DFT results

| Compound | Space group | Method | Remark | Highest optical phonon frequency at Γ [1/cm] |
|---|---|---|---|---|
| Zr2Co2Sn | Cmmm, No. 65 | DFT (PBEsol) | without LO-TO splitting | 233 |